DFT results

Formula  Symmetry  Case  Functional  Remark  Substitution energy [eV]
anticotunnite Mg₂Si  -  magnesium-site copper (CuMg) (12-fold site), 1 in 16  rev-vdW-DF2  doubtful: it includes the strain energy of another functional's geometry  0.17
Zn3SeTe2  Pmm2  Bi substituting for Te (site 2 of 3), 1 in 8  HSE06  doubtful: it includes the strain energy of another functional's geometry  2.24
skutterudite SrRu₄Sb₁₂  -  antimony-site arsenic (AsSb), 1 in 24  r2SCAN  -  0.03
In₅Al₂P₇  P1  indium-site zinc (ZnIn) (site 2 of 5), 1 in 10  HSE06  -  1.06
Sc₃AsTe  P2₁/m  scandium-site indium (InSc) (12-fold site), 1 in 18  r2SCAN  -  0.74
Ge₆Si₅C  Pmm2  silicon-site indium (InSi) (site 2 of 5), 1 in 20  PBEsol  -  0.10
ordered Hf₀.₈Zr₀.₂S₂  P3̄m1  hafnium-site indium (InHf) (site 2 of 2), 1 in 12  PET-OMat-S+D3(BJ) (machine-learned potential)  -  4.54
NbPd₉Al₂  P4/mmm  palladium-site gold (AuPd) (site 2 of 4), 1 in 36  r2SCAN  -  0.08
NbCu₂Zn₃  P4/mmm  zinc-site tin (SnZn) (14-fold site), 1 in 12  HSE06  -  0.34
Zr₂Si₂TeSe  P4mm  silicon-site indium (InSi), 1 in 8  HSE06  -  1.46
Zr2Cu2Zn  P4/mbm  Hg substituting for Zn, 1 in 6  HSE06  -  -0.31
Ti₃Ge  I4/mmm  germanium-site bismuth (BiGe), 1 in 9  SevenNet-0 (machine-learned potential)  -  1.17